Calculated properties

Task: estimate the DFT-r2SCAN result for In2MgSc9 (No. 123).
Answer: B0 61 GPa

Task: estimate the r2SCAN+rVV10 result for Y3Se2S2 (No. 12).
Answer: B0 56 GPa

Task: estimate the DFT-r2SCAN result for InAuGd (No. 189).
Answer: B0 91 GPa

Q: What does r2SCAN+rVV10 give for AgSrSbSe3 (No. 11)?
A: The B0 is 43 GPa.

Q: What does DFT-r2SCAN give for BiTi5 (No. 65)?
A: The B0 is 101 GPa.

Q: What does DFT-r2SCAN give for CuRh3Y4 (No. 123)?
A: The B0 is 104 GPa.

Q: What does DFT-r2SCAN give for lanthanum borate (No. 63)?
A: The B0 is 148 GPa.

Q: What does DFT-r2SCAN give for IrAsS (No. 29)?
A: The B0 is 182 GPa.